Simulation summary

gaseous InMe2(OSiH3)
functional: PBE0-D3(BJ)
In-C bond distance, center to ligand: 2.131 Å
In-O bond distance, center to ligand: 2.017 Å
IAO net atomic charge on the central indium atom: 1.13 e
Q_Bader of the central In: 1.41 e

gaseous InMe(NHMe)⁺, singlet, cation of: methyl(methylamido)indium
functional: ωB97X-D3(BJ)
distance between the central In atom and a coordinating C atom: 2.074 Å
In–N interatomic distance: 1.927 Å
C–In–N valence angle: 180 degrees

gaseous In(CF3)⁺, doublet, cation of: (trifluoromethyl)indium
functional: ωB97X-D3(BJ)
In–C interatomic distance: 2.799 Å

gaseous InMe(NH2)2
functional: PBE0-D3(BJ)
In-C bond distance, center to ligand: 2.139 Å
In-N bond distance, center to ligand: 2.027 Å
IAO net atomic charge on the central indium atom: 1.08 e
Q_Bader of the central In: 1.47 e